First-principles data

aqueous [Y(C6H4O7)(H2O)5]⁻, dodecahedral, singlet, ligand bound by 1 alcohol O and 2 carboxyl O; ligand, in any protonation state: citrate by ωB97M-V/SMD//B3LYP-D4 with no outer waters -> Wiberg bond index (WBI) of the Y–O(alcohol) bond to the ligand 0.55, Wiberg bond order of the Y–O(carboxyl) bond 0.38, smallest WBI between Y and a coordinated water molecule 0.27, greatest Y–Ow Wiberg index among the water ligands 0.29